Computed values

We ran DFT-r2SCAN on the (210) surface of Mn2NbAl [Fm-3m] and found that its electron work function is 3.96 eV.
When the (1 1 2) tetragonal Fe$_{4}$TiSi$_{3}$ surface [P4/mmm] (no spin) is calculated with DFT-r2SCAN, the electron work function is 4.73 eV.
When the (0 1 1) orthorhombic MoV surface [Imma] is calculated with DFT-r2SCAN, the electron work function is 3.84 eV.
We ran DFT-r2SCAN on the (2 2 1) cubic Zn$_{2}$PtSc surface [Fm-3m] and found that its electron work function is 3.96 eV.
We ran DFT-r2SCAN on the (0001) rhombohedral Ta$_{2}$HfC$_{2}$ surface [R-3m] and found that its electron work function is 5.02 eV.
When the (0001) surface of Mn2Co2Si [R-3m] is calculated with DFT-r2SCAN, the electron work function is 3.86 eV.
We ran DFT-r2SCAN on the (10-14) rhombohedral Al$_{4}$Cu$_{3}$Mn surface [R-3m] and found that its electron work function is 4.25 eV.
We ran DFT-r2SCAN on the (1 1 0) cubic Co$_{2}$MnTa surface [Fm-3m] and found that its electron work function is 4.73 eV.
We ran DFT-r2SCAN on the (100) surface of MnCu2 [Cmme] and found that its electron work function is 4.09 eV.
When the (0 3 2) monoclinic WIr$_{2}$O$_{6}$ surface [P2/c] is calculated with DFT-r2SCAN, the electron work function is 5.02 eV.
When the (0 1 1) orthorhombic RuFeY surface [Imma] is calculated with DFT-r2SCAN, the electron work function is 2.84 eV.
We ran r2SCAN+rVV10 on the (2 0 1) monoclinic SiTeSe surface [P2$_{1}$/m] and found that its electron work function is 4.98 eV.
We ran DFT-PBEsol on the (331) surface of Pd2NiIn [Fm-3m] (no spin) and found that its electron work function is 4.61 eV.
When the (10-12) trigonal MnZrAs$_{2}$ surface [P-3m1] is calculated with DFT-r2SCAN, the electron work function is 4.14 eV.
We ran DFT-PBEsol on the (21-32) surface of Cr2Ru3Al [P-3m1] and found that its electron work function is 4.42 eV.
When the (10-11) rhombohedral Nb$_{6}$Ta$_{2}$Ge surface [R-3] is calculated with DFT-r2SCAN, the electron work function is 3.97 eV.
We ran DFT-r2SCAN on the (1 1 2) tetragonal Al$_{4}$PtRh$_{3}$ surface [P4/mmm] and found that its electron work function is 4.97 eV.
We ran DFT-r2SCAN on the (0001) rhombohedral GaMn$_{3}$Y$_{2}$ surface [R-3m] and found that its electron work function is 3.05 eV.
We ran DFT-r2SCAN on the (1 0 1) tetragonal Al$_{3}$Pt$_{2}$Si surface [P4/nmm] and found that its electron work function is 4.44 eV.
We ran DFT-r2SCAN on the (11-20) D019 GaFe$_{3}$ surface [P6$_{3}$/mmc] and found that its electron work function is 4.17 eV.
We ran DFT-r2SCAN on the (1 1 3) surface of tetragonal Pd6FeTm [#123] and found that its electron work function is 4.38 eV.
We ran DFT-PBEsol on the (2 1 0) cubic CoW$_{2}$Ti surface [Fm-3m] and found that its electron work function is 4.27 eV.
When the (1 1 2) orthorhombic Ir$_{2}$FeMn$_{3}$ surface [Imma] is calculated with DFT-r2SCAN, the electron work function is 4.30 eV.
When the (0001) surface of Hf2ZrNi9 [P63/mmc] (no spin) is calculated with DFT-r2SCAN, the electron work function is 4.89 eV.
When the (0 0 1) tetragonal PdCr$_{4}$ surface [I4/mmm] is calculated with r2SCAN+rVV10, the electron work function is 4.34 eV.
When the (201) surface of MnCoSi2 [P21] is calculated with DFT-r2SCAN, the electron work function is 4.42 eV.
We ran DFT-r2SCAN on the (1 1 2) orthorhombic RuTaAs surface [Pnma] and found that its electron work function is 4.45 eV.
We ran r2SCAN+rVV10 on the (1 1 2) tetragonal Mn$_{2}$Nb surface [I4/mmm] and found that its electron work function is 3.78 eV.
We ran DFT-r2SCAN on the (0 0 1) monoclinic Sn$_{2}$Pb surface [C2/m] and found that its electron work function is 4.09 eV.
We ran DFT-r2SCAN on the (2 1 0) orthorhombic AuPtDy surface [Pnma] and found that its electron work function is 3.83 eV.